{"formula": "AuGaTe2 (gold gallium telluride)", "sg": "No. 156", "case": "+2% (0001) biaxial strain", "xc": "LDA", "strain perpendicular to the (0001) plane [%]": -1.538}
{"formula": "TiTaAlC (titanium tantalum aluminum carbide)", "sg": "No. 164", "case": "+3% (0001) biaxial strain", "xc": "PBEsol", "strain perpendicular to the (0001) plane [%]": -1.807}
{"formula": "ordered GaAs0.5Sb0.5", "sg": "No. 156", "case": "+2% (0001) biaxial strain", "xc": "PBE", "strain perpendicular to the (0001) plane [%]": -0.681}
{"formula": "Hf5CN4", "sg": "No. 166", "case": "+3% (0001) biaxial strain", "xc": "PBE", "strain perpendicular to the (0001) plane [%]": -2.089}